* monoclinic Ba₃Ag₂Sb₄ (C2/m, No. 12), under +3% shear between [001] and [010]: GGA-PBEsol calculated band gap 0.00 eV